DFT results

At the ωB97X-D3(BJ) level, gaseous NCl3 (name: nitrogen trichloride) shows a net Hirshfeld charge on the N atom of -0.07 e and a Hirshfeld charge on each Cl atom of 0.02 e.
At the ωB97X-D3(BJ) level, gaseous NH (name: imidogen) shows a net Hirshfeld charge on the N atom of -0.11 e, a net Hirshfeld charge on the H atom of 0.11 e, a spin population (Hirshfeld) of the nitrogen atom of 1.91 and a spin population (Hirshfeld) of the hydrogen atom of 0.09.
At the ωB97X-D3(BJ) level, gaseous NO⁺ (singlet, cation of: nitric oxide) shows a net Hirshfeld charge on the N atom of 0.58 e and a net Hirshfeld charge on the O atom of 0.42 e.
According to ωB97X-D3(BJ), gaseous NI⁺ (doublet, cation of: nitrogen monoiodide) has a net Hirshfeld charge on the N atom of 0.11 e, a net Hirshfeld charge on the I atom of 0.89 e, a spin population (Hirshfeld) of the nitrogen atom of 1.15 and a spin population (Hirshfeld) of the iodine atom of -0.15.